Simulation summary

Q: What does r²SCAN + T-matrix and Boltzmann transport give for a Si-on-Zn substitution (Si_Zn) in ZnSe (net charge +2 per defect, number density 1 x 10^20/cm^3, scattering by free charge carriers excluded) (remark: this method missed its lab check on dopants that give free carriers; the defect's scattering is probably a little low)?
A: The κ_L (300 K, defect IFC perturbation only) is 13.8 W/m-K.

Task: estimate the LAK on r²SCAN geometries result for an O atom (bonded to 3 In and 1 Ga; 2.97 Å from the defect) at interstitial H (charge -1; as a hydroxyl; nearest metals Ga at 2.3 Å, Ga at 2.5 Å, Ga at 2.5 Å, Ga at 2.6 Å and In at 3.0 Å) in amorphous In-Ga oxide (In:Ga = 1:2) (remark: such values missed their lab check; a learned potential made the glass; metals trap two of the electrons, and in HSE06 such forms are almost never as stable as charge +1; includes a lasting rearrangement of the glass).
Answer: ¹⁷O quadrupole coupling C_Q (eQV_zz/h) 2.47 MHz

Q: What does BEEF-vdW on rev-vdW-DF2 geometries give for an ordered monolayer of the sulfonic acid C6H6O3S (R-SO3H → RSO3* + H*, R = phenyl, H* on a surface anion) on rutile TiO2, clean (110) surface (remark: this kind of calculation missed its lab check; sensitive to the slab's thickness; at one density or more, not every molecule is bonded to the surface; at one density or more, protons moved, so the layer isn't quite the equation's product)?
A: The surface coverage that minimizes the energy per molecule (out of 2.61, 3.49 and 5.23) is 2.61 molecules/nm².

Task: estimate the HSE06 on r²SCAN geometries result for an O atom (bonded to 1 In, 1 Ga and 1 Zn; 2.67 Å from the defect) at interstitial H (charge +1; as a hydroxyl; nearest metals Ga at 2.4 Å, Ga at 2.4 Å, Zn at 2.4 Å, Ga at 2.8 Å and Zn at 3.1 Å) in amorphous indium gallium zinc oxide with an atomic ratio of In:Ga:Zn = 1:4:1 (remark: such values missed their lab check; a learned potential made the glass).
Answer: ¹⁷O quadrupole coupling C_Q (eQV_zz/h) 5.27 MHz

Task: estimate the r²SCAN on HSE06 geometries result for the Ca–In complex (Ca_Ga–In_Ga) in beta-Ga2O3 (charge +1, spin 1, on the Ga site with 6 O at a mean 2.00 Å and the Ga site with 6 O at a mean 2.00 Å, about C1 symmetry, nucleus: Ga with 4 O at 1.80 to 1.91 Å, 1.91 Å from the atom with the most spin).
Answer: e²qQ/h for ⁶⁹Ga 31.1 MHz and spin-up minus spin-down electron count in the atom's Voronoi cell -0.006 electrons

Task: estimate the DD-r²SCAN result for the Zn–vacancy complex (Zn_Al–Vac_Al) in AlN (lowest-energy configuration for each charge state) (remark: the spin is unsure; not checked against measurements).
Answer: charge-state -1 relaxation volume, Fermi level pinned to the valence band edge 8.2 Å3, defect relaxation volume in charge state -1 at E_F = E_CBM 1.2 Å3, gradient of formation energy against tensile biaxial strain, (001) plane, charge -1, p-type limit (E_F at VBM) -269 meV/%, strain sensitivity of the defect formation energy under [100] uniaxial tensile stress, signed minimum over orientations (q = -1, Fermi level at VBM) -101 meV/% and maximum strain derivative of the defect formation energy over orientations, uniaxial tension along [100], charge state -1, Fermi level at the VBM -93 meV/%

Task: estimate the DFT-r2SCAN result for a Si dangling bond (backed by three O) near the interface of SiO2 on Si0.75Ge0.25(001) strained to Si (3.6 Å into the amorphous SiO2 from interface 2, total charge 0, reaction: Si-H + H2S → Si-SH + H2) (remark: one path at one site in one model; not checked against measurements).
Answer: activation energy of the forward reaction 1.71 eV

Task: estimate the r²SCAN+rVV10 result for the reaction Si-O + H2 → Si-H + H-O of one molecule with one Si-O bond in amorphous Al2SiO5 (at one 1.57 Å bond picked for a low transition state, with the attacked Si bonded to 4 O, and the leaving O to 1 Si and 1 Al at an angle of 147° to the bond) (remark: a learned potential made the glass; other bonds change too; the highest of 2 saddles; rough, as the saddle's unstable mode wasn't resolved; the attacked bond doesn't fully break).
Answer: ZPE correction to the TS energy (relative to the gas-phase molecule and the empty glass) 0.15 eV

Task: estimate the optB86b-vdW on r²SCAN geometries result for Fe in solid solution in TiSi (space group Pnma, #62) (rich limits from the elemental reference phases or the onset of spontaneous vacancy formation, neglecting secondary compound phases) (remark: not checked against measurements).
Answer: activation energy for interstitial diffusion at equilibrium under Ti-rich conditions, referenced to the most stable site 3.52 eV and activation energy for interstitial diffusion at equilibrium under Si-rich conditions, referenced to the most stable site 2.83 eV

Q: What does r²SCAN on HSE06 geometries give for the Cl–Ti complex (Cl_C–Ti_Si) in 4H-SiC (4H polytype, charge +2, spin 1/2, on the quasi-cubic site of C and the quasi-cubic site of Si, about Cs symmetry, nucleus: Si with 3 C at 1.82 to 1.83 Å and 1 Cl at 2.28 Å, 3.9 Å from the atom with the most spin, mean of 2 alike)?
A: The spin-up minus spin-down electron count in the atom's Voronoi cell is 0.014 electrons.

Task: estimate the r²SCAN+rVV10 on r²SCAN geometries result for cleavage fracture on a (111) plane decorated with In_Si substitutional defects in CoSi2 (space group Fm-3m, #225) (fluorite prototype, 2.05 In/nm² or 1 per 4 primitive cells in the plane, uncharged cell, cleavage between planes with d = 1.53 Å, Si outermost on both fracture surfaces) (remark: not checked against measurements).
Answer: rigid ΔW_sep per In atom (doped minus pure crystal) -1.04 eV, peak cohesive stress in unrelaxed cleavage, approximated by the stress at r2SCAN's peak-stress opening 27.6 GPa and relative change in maximum cleavage stress with respect to the pristine crystal, estimated at the separation where the r²SCAN traction peaks -13.3 %

Task: estimate the DFT-HSE06 result for the Au–Sb complex (Au_Si–Sb_Si) in Si (charge 0, spin 1, about C3v symmetry, nucleus: Si with 4 Si at 2.35 to 2.37 Å, 3.83 Å from the atom with the most spin, mean of 6 alike) (remark: the ground state is unsure; the isotropic part lacks core polarization).
Answer: isotropic hyperfine constant a(²⁹Si) -7.35 MHz and ²⁹Si anisotropic hyperfine parameter b (with A∥ = a + 2b) -2.05 MHz